Simulation summary

## NbO2I [P21/m]
r2SCAN+D4 results
formation energy: -2.24 eV per atom

## hexagonal Ba5NiPd3Cu [P63mc, no. 186]
r²SCAN results
formation energy: -0.34 eV per atom

## orthorhombic LaMgI5 [Cmcm, no. 63]
r2SCAN+rVV10 results
formation energy: -1.52 eV per atom

## cubic Sc6Cu16Al7 [Fm-3m, no. 225]
r²SCAN results
formation energy: -0.40 eV per atom

## hexagonal CaHoAl6 [P-6m2, no. 187]
r²SCAN results
formation energy: -0.33 eV per atom

## orthorhombic K4Li2BiSb [Amm2, no. 38]
HSE06+D3 results
formation energy: -0.55 eV per atom

## monoclinic Tl2CdCl4 [P21, no. 4]
r2SCAN+rVV10 results
formation energy: -1.26 eV per atom

## cubic PtPb2 [Fm-3m, no. 225]
r²SCAN results
formation energy: -0.23 eV per atom

## tetragonal Cs2Zr11NbTe8 [P4mm, no. 99]
r²SCAN results
formation energy: -0.85 eV per atom

## RbBiSc2O6 [R-3]
r²SCAN results
formation energy: -2.48 eV per atom

## trigonal CaAs2O6 [P-31m, no. 162]
r²SCAN results
formation energy: -1.94 eV per atom

## cubic Cs2NaAlCl6 [Fm-3m, no. 225]
r2SCAN+rVV10 results
formation energy: -2.19 eV per atom